First-principles data

Task: estimate the r2SCAN meta-GGA result for P on C's site at the perfect screw dislocation in SiC in F-43m (Burgers vector 1/2⟨110⟩, line along ⟨110⟩, core structure: glide set, reconstructed with a double period, one defect per 12.3 Å of line).
Answer: distance from P to its nearest atom (at the core, charge +1) 1.84 Å, Löwdin charge of P (at the core, charge +1) 0.28 e, distance of its best site from the core's centre (charge +1) 0.5 Å and excess Voronoi volume of its best site in the clean core (charge +1) -5.6 %